Computed values

Compound; Space group; System; Functional; Remark; Result
niobium diantimonide (NbSb₂); C2/m; -; DFT (LDA); -; DOS within ~0.4 eV of E_F 0.253 states/eV per atom
InSe; -; sheet, two layers, parallel, Se over a hollow; DFT (PBEsol); -; valence band maximum below the vacuum level 5.47 eV
lead iodide (PbI₂); -; two-dimensional crystal, 180°-twisted bilayer with I directly above non-interfacial I; r²SCAN+D3(BJ); -; EA 3.66 eV
GeBi2SeTe3; -; sheet, two layers, turned 180°, Se over Bi; r²SCAN+rVV10; doubtful; valence band maximum below the vacuum level 4.13 eV
ordered Mg₀.₅Zn₀.₅Te; P3m1; -; DFT (PBEsol); -; "density ρ 4.696 g/cc; avg. NN distance r_NN 2.667 Å; cell length a 4.393 Å; length of lattice vector c 7.296 Å; mean separation ⟨d⟩ between magnesium and its 4 closest neighbors 2.755 Å"
SbNbCS; Imm2; -; AM05; -; E_f -0.03 eV atom⁻¹
NbTaCN; P3m1; superlattice period 2 + 2; rSCAN; -; E_f -0.86 eV atom⁻¹
cadmium fluoride (CdF₂); -; two-dimensional crystal; HSEsol; -; calculated lowest direct band-gap energy E_dir 5.840 eV